[r²SCAN] tetragonal Hf3Co2Au (#123) (remark: metallic, and in good metals electrons carry most of the heat): bulk/shear modulus ratio = 2.58, longitudinal elastic wave velocity (vl) = 4.08 km s⁻¹, transverse speed of sound = 2.06 km s⁻¹, mean sound velocity vm = 2.31 km s⁻¹, Debye temperature TD = 267 K, minimum lattice thermal conductivity κ_min = 0.69 W/mK
[r²SCAN+rVV10] rhombohedral La8SbAs3Te4 (#166) (remark: metallic, and in good metals electrons carry most of the heat): bulk/shear modulus ratio = 1.82, longitudinal elastic wave velocity (vl) = 4.17 km s⁻¹, transverse speed of sound = 2.35 km s⁻¹, mean sound velocity vm = 2.61 km s⁻¹, Debye temperature TD = 244 K, minimum lattice thermal conductivity κ_min = 0.49 W/mK